{"compound": "tetragonal perovskite HfO3Sr(100) slab", "system": "slab thickness = 8.6 Å", "method": "HSE06@PBE", "theoretical band gap [eV]": 5.3, "measured": "bulk HfO3Sr (cubic perovskite, Pm-3m): band gap = 6.1 eV"}
{"compound": "In3Al2P5", "space_group": "Imm2", "system": "neutral In-on-Al antisite, 30-atom cell, from the pure elements", "method": "r²SCAN", "remark": "doubtful: it includes the strain energy of another functional's geometry", "E_f [eV]": 0.6}
{"compound": "CoNiPt", "space_group": "No. 156", "method": "EAM (force field)", "remark": "without LO-TO splitting", "highest optical phonon frequency at Γ [1/cm]": 278}
{"compound": "ordered In0.5Ga0.5Se", "space_group": "No. 160", "method": "LDA", "cell volume per atom [Å³/atom]": 26}
{"compound": "rock-salt AgCl", "space_group": "Fm-3m", "method": "MACE-MPA-0+D3(BJ) (machine-learned potential)", "ΔHf [eV/atom]": -0.6, "measured": "formation enthalpy = -127.1 kJ/mol (chlorargyrite, 298.15 K)"}
{"compound": "CHfNZr", "space_group": "No. 160", "system": "Pb atom occupying a Hf lattice site, 1/7 substitution", "method": "GGA-PBEsol", "D(E) averaged from about 0.4 eV below to about 0.4 eV above EF [states/eV per atom]": 0.250}
{"compound": "hexagonal NiSe(10-10) slab", "system": "slab thickness = 12.5 Å", "method": "LDA", "D(E) averaged from about 0.2 eV below to about 0.2 eV above EF [states/eV per atom]": 0.637}
{"compound": "Al4As5B4PSb2", "space_group": "No. 1", "method": "GGA-PBEsol", "avg. NN distance (P) [Å]": 2.044}
{"compound": "O3PdSr2(001) slab", "space_group": "No. 71", "system": "slab thickness = 19.1 Å", "method": "HSE06@PBE", "theoretical min. direct gap [eV]": 2.215}
{"compound": "Co2NiSi6(100) slab", "space_group": "No. 71", "system": "slab thickness = 7.6 Å", "method": "vdW-DF-cx", "theoretical band gap [eV]": 0.0}
{"compound": "AgClCu2S3Te", "space_group": "No. 8", "method": "GGA-PBE", "cell volume per atom [Å³/atom]": 22}
{"compound": "beta-N4Sn3(0001) slab", "space_group": "No. 176", "system": "slab thickness = 8.6 Å", "method": "GGA-PBEsol", "remark": "doubtful: the gap is so narrow that the bands may be crossed or inverted", "theoretical band gap [eV]": 0.0, "measured": "bulk N4Sn3 (γ, spinel, Fd-3m): band gap = 1.55 eV"}
{"compound": "face-centered cubic Cu", "system": "neutral vacancy, pure-element reservoirs, 27-atom supercell", "method": "GFN1-xTB (tight binding)", "E_f [eV]": 0.2, "measured": "Cu (Fm-3m): vacancy formation energy = 1.17 eV (formation entropy assumed 1.5k, dilatometry and X-ray diffraction)"}
{"compound": "SnSiO4", "space_group": "Cmmm", "method": "GGA-PBEsol", "cell parameter a [Å]": 6.275, "b-axis length [Å]": 6.437, "c lattice constant [Å]": 2.956, "density [g/cc]": 5.862, "nearest-neighbor distance averaged over all atoms [Å]": 1.839, "minimum nearest-neighbour distance [Å]": 1.761}
{"compound": "Ir2Ti3W3", "space_group": "No. 25", "method": "GGA-PBEsol", "D(E) averaged from about 0.4 eV below to about 0.4 eV above EF [states/eV per atom]": 0.720}
{"compound": "ordered Zr0.5Ti0.5Si(100) slab", "space_group": "No. 31", "system": "slab thickness = 7.4 Å", "method": "GGA-PBEsol", "nearest-neighbor distance averaged over all atoms [Å]": 2.488, "vertical distance between the film's topmost and bottommost nuclei [Å]": 5.707, "minimum nearest-neighbour distance [Å]": 2.374}
{"compound": "YCu", "space_group": "Pm-3m", "system": "(110) surface, 4.8 Å film", "method": "PET-MAD-S 1.6 (machine-learned potential)", "surface energy [J m⁻²]": 1.0}
{"compound": "Cd2S2SeZn(010) slab", "space_group": "No. 44", "system": "slab thickness = 18.2 Å", "method": "SCAN", "ionization potential [eV]": 6.0}
{"compound": "Mo2ReSe8W", "space_group": "No. 25", "system": "neutral Se vacancy (next to 1 Mo and 2 W), pure-element reservoirs, 24-atom supercell", "method": "PBE+D3(BJ)", "E_f [eV]": 3.1}
{"compound": "MnO4V", "space_group": "No. 31", "method": "GGA-PBE", "cell parameter a [Å]": 2.865, "b-axis length [Å]": 9.339, "c lattice constant [Å]": 4.769}
{"compound": "HfWN2", "space_group": "P-6m2", "method": "GGA-PBEsol", "D(E) averaged from about 0.4 eV below to about 0.4 eV above EF [states/eV per atom]": 0.322}
{"compound": "CoNi2Si6", "space_group": "P-3m1", "method": "GGA-PBEsol", "D(E) averaged from about 0.4 eV below to about 0.4 eV above EF [states/eV per atom]": 0.196}
{"compound": "CaMgS2", "space_group": "R-3m", "method": "HSE06@PBE", "theoretical min. direct gap [eV]": 4.881}
{"compound": "F6O4PbZr3", "space_group": "No. 225", "method": "GGA-PBEsol", "theoretical widest band gap in the vicinity of the Fermi level [eV]": 2.757, "theoretical occupied-unoccupied gap [eV]": 2.757}
{"compound": "Cu2Al3", "space_group": "P-3m1", "system": "(0001) surface, 15.0 Å film", "method": "GGA-PBE", "remark": "doubtful", "D(E) averaged from about 0.2 eV below to about 0.2 eV above EF [states/eV per atom]": 0.309}
{"compound": "In6Te3Se2S", "space_group": "P3m1", "system": "Pb substituting for In (site 2 of 6), 1 in 24", "method": "PBE+D3(BJ)", "remark": "doubtful: the moment doesn't fit the electron count, so bands are partly filled on this k-mesh", "net spin magnetic moment per cell [μ_B]": 0.556, "largest single-site spin moment (m_max) [μ_B]": 0.076}
{"compound": "ordered AlTe0.5Se0.25S0.25", "system": "sheet", "method": "r²SCAN", "remark": "doubtful: the cell and its end members may not have kept one structure", "enthalpy of mixing from the two-dimensional end members Al2TeSe and Al2TeS of the same structure type [meV per atom]": -0.893}
{"compound": "HfPt3S3Se5", "space_group": "No. 6", "system": "sheet, 1 monolayer", "method": "PBE+D3(BJ)", "ΔHf [eV/atom]": -0.5}
{"compound": "Sn2GeSi7", "space_group": "Imm2", "system": "neutral Ge-on-Si antisite (site 4 of 7), 30-atom cell", "method": "GGA-PBEsol", "theoretical occupied-unoccupied gap [eV]": 0.000}
{"compound": "ordered TiGa0.5Al0.5(110) slab", "space_group": "No. 47", "system": "slab thickness = 4.6 Å", "method": "PET-OMat-S (machine-learned potential)", "surface energy [J m⁻²]": 1.5}
{"compound": "InGa4Al3Sb4As4", "space_group": "Pm", "method": "GGA-PBEsol", "mean interatomic distance between arsenic and its 4 nearest neighbouring atoms [Å]": 2.517, "mean interatomic distance between antimony and its 4 nearest neighbouring atoms [Å]": 2.642}
{"compound": "CNTaTi", "space_group": "No. 160", "system": "O atom occupying a N lattice site, dopant: O, 14.3%", "method": "LDA", "remark": "doubtful: the average over energy may be far from the value at the Fermi level itself, and can even change the other way", "D(E) averaged from about 0.4 eV below to about 0.4 eV above EF [states/eV per atom]": 0.342}